N on O's site in amorphous In-Ga-Zn oxide (In:Ga:Zn = 4:1:1), at an O site originally bonded to In at 2.05 Å, In at 2.18 Å, In at 2.26 Å, In at 2.46 Å by DFT-r2SCAN (remark: a learned potential made the glass; not checked against measurements, and a related check on crystals missed; one site in one model) => reaction energy of filling the O vacancy (negative if favourable) (from ½N2, charge 0 when empty and -1 when filled, Fermi level at the conduction band minimum) 1.17 eV, reaction energy of filling the O vacancy (negative if favourable) (from ½N2, charge +2 when empty and -1 when filled, Fermi level at the conduction band minimum) 2.68 eV
clean Cu(111), (ethylcyclopentadienyl)(pyrrolyl)ruthenium adsorbed, 0.88 nm² supercell by r2SCAN+rVV10 (remark: a lower, reacted state exists; crowded by its periodic images) => shortest distance from the molecule's N to the surface's Cu 2.03 Å, net Bader charge of the adsorbed molecule 0.00 e
α-Ga2O3 in R-3c, W on Ga's site, with the pure elements as reservoirs by DFT-HSE06 (remark: a hybrid suits this metal reservoir poorly; not checked against measurements) => formation energy with Fermi level in mid gap -0.54 eV, most stable charge with Fermi level in mid gap 3 e, formation energy with Fermi level at valence band top (charge +3) -7.50 eV, formation energy with Fermi level at valence band top (charge +2) -4.70 eV, formation energy with Fermi level at valence band top (charge +1) -1.30 eV, formation energy with Fermi level at valence band top (charge 0) 2.90 eV
gaseous Mo(CO), name: carbonylmolybdenum by ωB97X-D3(BJ) => Mo-C distance 1.933 Å
amorphous SiO2 with 4.1×10¹⁴ OH/cm², reaction Ru(tmm)(CO)3 → Ru(tmm)(CO)2* + CO (Ru(tmm)(CO)3 = tricarbonyl(trimethylenemethane)ruthenium) at a full inhibitor layer of 2,2,6,6-tetramethyl-3,5-heptanedione (enol) (bound by Hthd + OH* → C11H19O2* + H2O; 1.4 per nm²), 1.45 nm² supercell by r2SCAN+rVV10 (remark: not checked against measurements; one patch of a glass that a learned potential made; the reference layer relaxed to a lower form; the separated products may be too high; the slab has a lower form) => reaction energy (from the separated reactants to the separated products) 1.39 eV
cubic Ag in No. 225, V replacing Ag at the peak of the γ-surface path for a 1/6[11-2] displacement on (111) by DFT-r2SCAN => Bader charge of V (on the site nearest the fault plane) 0.94 e, distance from V to its nearest atom (on the site nearest the fault plane) 2.824 Å, Bader charge of V (far from the fault) 0.94 e, distance from V to its nearest atom (far from the fault) 2.893 Å, relaxation volume (far from the fault) -0.8 Å³
Si–N bond-breaking reaction between OH⁻ and Si(NH2)2-NH in the Si3N4 model ring Si(NH2)2NH(SiH2NH)2 under aqueous conditions, explicit solvation by 3 further H2O, 1 mol dm⁻³ etchant, by an associative mechanism by LC-ωPBE-D3(BJ)/SMD//B3LYP-D4 (remark: this method missed its lab check; in ωB97M-V/SMD it lies below a neighboring minimum, so is no barrier from that side) => Gibbs energy of the third transition state relative to the separated reactants (H transfer, 25 °C) 60.9 kJ/mol
the aqueous equilibrium [MoO2(C2H4NO2)(OH)(H2O)] ⇌ [MoO3(C2H4NO2)(H2O)]⁻ + H⁺, ligand, in any protonation state: glycinate by DLPNO-CCSD(T)/CBS//B3LYP-D4 plus ωB97M-V/SMD solvation with no outer waters and a literature proton hydration energy (remark: the same calculation in ωB97M-V/SMD missed its lab check; the method's mean absolute error on like measurements is 4.4 log units) => pKa at 25 °C 4.1
C15 Mo2Zr in No. 227, orientation-averaged, single crystal, diffuse surface scattering (p = 0) by r2SCAN + a Boltzmann size-effect model (remark: not checked against measurements; its bulk resistivity comes from a calculation that missed its lab check) => square-wire resistivity at 295 K (5 nm wide) 36.4 μΩ cm, square-wire resistivity at 295 K (10 nm wide) 24.5 μΩ cm, square-wire resistivity at 295 K (20 nm wide) 18.5 μΩ cm, square-wire resistivity at 295 K (50 nm wide) 15.0 μΩ cm
freestanding (010)-oriented monoclinic Hf0.5Zr0.5O2 (P21/c) thin film with a thickness of 6 cation layers, Hf/Zr in alternate layers, double-sided adsorption, 3 H2O per side, cell area 27 Å² by r2SCAN on r2SCAN+rVV10 geometries (remark: the same calculation in r2SCAN+rVV10 missed its lab check) => surface energy (mean of both faces, relative to the crystal and free H2O at 0 K) -0.6 J/m², energy change from the bare film (per H2O taken up, negative if favorable) -1.127 eV
the aqueous cleavage of the Si-O bond of Si(CH3)3-OSiH3 (a cluster model of a low-k organosilicate) by acetic acid, 3 further explicit waters, etchant at 1 mol/L, associative path by LC-ωPBE-D3(BJ)/SMD//B3LYP-D4 (remark: this method missed its lab check) => Gibbs energy barrier at 25 °C (largest rise from the reactants or any minimum reached first) 118.6 kJ/mol, log10 of the Eyring rate per bond in s⁻¹ (25 °C, 1 mol/L of etchant) -8.0
gas-phase dissociative electron attachment e⁻ + SeH(tBu) → Se(tBu) + H⁻ by ωB97M-V//ωB97X-D3(BJ) (remark: not checked against measurements) => thermochemical threshold energy at 0 K 2.43 eV
Na on Cu's site in amorphous Cu50Ta50, mean over sites by PBEsol on r2SCAN geometries (remark: not checked against measurements; a learned potential made the glass; only 1 site gave a value; sites were chosen for an easy hop of the host's atom) => barrier to hop into a neighbouring Cu vacancy 0.46 eV
bare MgO(100), surface Mg atom (bonded to 5 O, and to F of the adsorbate; level with the adsorbate-free surface's top heavy atom; one of 2 alike) beside intact adsorbed CF2, coverage 0.71 per nm² by r2SCAN ΔSCF on r2SCAN+rVV10 geometries (remark: its lab check passed, but had no case like this; its calibration, in a metal, may not carry over; at best metastable, as a reacted form is lower) => core-level Mg 2p3/2 binding energy (from the vacuum level of the adsorbate-free surface, calibrated to one measured line) 54.20 eV
clean Mo(110), reaction MoO2(acac)2 → C10H13MoO6* + H* (by C-H scission; MoO2(acac)2 = bis(acetylacetonato)dioxomolybdenum) at a full inhibitor layer of acetylacetone (enol) (bound by Hacac → C5H7O2* + ½ H2; 3.3 per nm²), less one molecule per cell,, 1.54 nm² supercell by rev-vdW-DF2//r2SCAN+rVV10 (remark: not checked against measurements; the inhibitors move aside, over an unknown barrier) => transition-state energy (relative to the separated reactants) -1.49 eV, activation barrier (from the adsorbed state) 0.66 eV, shift of the transition-state energy by the inhibitor (inhibited less uninhibited surface, each at its best site) 4.34 eV, reaction energy (from the separated reactants to the adsorbed products) -2.15 eV
reaction ReF6(g) + SiH4(g) → Re(SiH3)F5(g) + HF(g) by ωB97M-V//ωB97X-D3(BJ) (remark: not checked against measurements; strong spin-orbit coupling is left out) => reaction enthalpy at 298 K 45.0 kJ/mol, Gibbs energy of reaction at 100 °C and 1 bar 37.4 kJ/mol, Gibbs energy of reaction at 200 °C and 1 bar 35.3 kJ/mol, Gibbs energy of reaction at 300 °C and 1 bar 33.2 kJ/mol, Gibbs energy of reaction at 400 °C and 1 bar 30.9 kJ/mol
GaMe3 adsorbed on bare C54-TiSi2(001), molecular adsorption, coverage 0.64 nm⁻² by r2SCAN+rVV10 (remark: the thin slab distorts; the surface is metastable, as it has a lower form; at best metastable, as a reacted form is lower in r2SCAN+rVV10) => deformation energy of the surface 0.28 eV, deformation energy of the adsorbate 0.88 eV, interaction energy of the deformed adsorbate and surface -2.71 eV, nonlocal dispersion term of the adsorption energy -0.45 eV
BF3(ads) → BF2(ads) + F(ads) on the W(110) surface by rev-vdW-DF2 => F-B distance in the transition state (breaking bond) 2.00 Å, magnitude of the transition state's imaginary frequency (rigid slab) 247 cm-1, net Bader charge on the adsorbate in the transition state -1.01 e, zero-point correction to the forward barrier -0.03 eV
aqueous [Co(HO2)(H2O)5]²⁺, octahedral, quintet, ligand bound by 1 O, protonated at O; ligand, in any protonation state: peroxide by ωB97M-V/SMD//B3LYP-D4 with no outer waters (remark: a ligand is largely a radical, so the oxidation state is only formal) => HOMO energy -10.863 eV, LUMO energy (may be a diffuse state) -1.438 eV, continuum solvation energy -933.1 kJ/mol, dipole moment (about the center of mass) 7.52 D
H-passivated Si(001)-(2×1) with nonrebonded SB step edges, reaction SiHCl(g) + H* → SiH2Cl* (insertion in a surface bond) at a surface Si atom at a step's edge, 4.73 nm² surface cell by r2SCAN+rVV10 => length of the new Si-Si bond in the product 2.35 Å, length of the new Si-H bond in the product 1.48 Å
unsupported ultrathin film of alpha-phase Al2O3 (corundum, R-3c) consisting of 8 cation layers parallel to (01-12), indexed with a = 4.8 Å, b = 4.8 Å, c = 13.0 Å, no adsorbates by one-shot HSE06 on r2SCAN+rVV10 orbitals and geometries (remark: this method missed its lab check; the k-mesh can miss a band edge) => ionisation energy (from the bulk band edge, mean of both faces) 8.10 eV
wurtzite-type AlN with boron substituted on 8.33% and lanthanum on 8.33% of the cation sites, zero stress, one Al40B4La4N48 special quasirandom structure (SQS), single-domain by DFT-r2SCAN (remark: the same calculation in r2SCAN+rVV10 missed its lab check) => piezoelectric constant d33 7.3 pm/V, piezoelectric constant d31 -3.1 pm/V, piezoelectric constant d15 -4.5 pm/V, piezoelectric constant d33,f of a clamped film (along c) 5.11 pm/V
amorphous InGaZnO4 quenched at 3 K/ps, Ga atom (bonded to 4 O; 3.47 Å from the defect) at interstitial H (charge -1; as H on metal; nearest metals Zn at 1.7 Å, Zn at 1.9 Å, In at 2.2 Å, Ga at 2.7 Å and Ga at 3.1 Å) by DFT-r2SCAN (remark: not checked against measurements; a learned potential made the glass; usually not the lowest form at this charge; includes a lasting rearrangement of the glass; without the cell's charged background, about 0.2 eV higher per unit of positive charge; with the core hole its sign may differ) => initial-state Ga 1s binding-energy shift (relative to its element's mean in the defect-free film) -0.09 eV, initial-state Ga 1s binding-energy shift (relative to the same atom without the defect) 0.16 eV
W in place of Nb at the 180° domain wall on (11-20) in R3c LiNbO3, the Y wall, charge +1, defect at (0, 0, 0) of the non-polar parent's rhombohedral cell, one defect per 82 Å² of wall by r2SCAN on r2SCAN+rVV10 geometries (remark: not checked against measurements; uncorrected for its images' field, which can attract the wall) => binding energy to the wall (positive if they attract) 0.003 eV, size of its energy difference between the two domains 0.002 eV